| crystal | symmetry | case | theory | q<sub>Bader</sub>(I) [e] | volume of the I atom's Bader basin [Å³] |
|---|---|---|---|---|---|
| TaN | P-62m | I in an interstitial position, most stable site, I takes a site of N and pushes that atom out, I next to 5 Ta and 5 N, host Ta/N displaced off the lattice sites | DFT (r2SCAN) | -0.63 | 20.3 |